Simulation summary

PBE run on La₂Au₂SnAs [P6̄m2, No. 187], (112̄0)-oriented surface, 4.7 Å film finished: mean NN distance = 2.888 Å, height difference between the highest and lowest nuclei in the film = 3.132 Å, minimum interatomic distance = 2.776 Å